Computed values

We ran vdW-DF3-opt2 on chalcopyrite zinc germanium arsenide and found that its enthalpy of formation is -0.15 eV/atom. Measurements on ZnGeAs2 (I-42d) find a formation enthalpy of -73.2 kJ/mol. We ran HSE06 on rutile-type zinc fluoride (remark: of the electrons alone, at long wavelengths) and found that its optical refractive index is 1.51 and its birefringence magnitude is 0.0316. In the lab, ZnF2 (P42/mnm) shows a refractive index of 1.497 (rutile, single crystal).